{"compound": "cristobalite-like germanium diselenide", "space_group": "I-42d", "system": "Mg interstitial (Mg_i)", "method": "DD-RSH-CAM", "remark": "this charge state isn't settled", "shortest Mg–Se bond length, q = -2 [Å]": 2.55}